Computed values

crystal & symmetry & system & method & substitution energy E$_{sub}$ [eV] \\
\hline
Ca$_3$RhZn$_3$ & No. 2 & gallium incorporated on the zinc sublattice (Ga$_{\mathrm{Zn}}$) (3-fold site), on 1 of 12 sublattice sites & hybrid DFT (HSE06) & -0.6 \\